1. Nb4C3 (#221): r2SCAN average volume per atom 12.6 Å^3/atom